Calculated properties

Formula & Symmetry & System & Method & Work function Φ [eV] \\
\hline
CaPtAl & Pnma & (101) surface & r2SCAN meta-GGA & 2.83 \\